Q: What does r²SCAN+U give for Co1 O6 Pd1 Te1 (P-31c)?
A: The average Bader charge of Co is 1.52 e, the average Bader charge of Pd is 1.52 e, the average Bader charge of Te is 3.38 e and the average Bader charge of O is -1.07 e.

Task: estimate the r2SCAN result for Ga3 La3 Pt8 (C2/m).
Answer: average Bader charge of La 1.70 e, average Bader charge of Pt -0.89 e and average Bader charge of Ga 0.66 e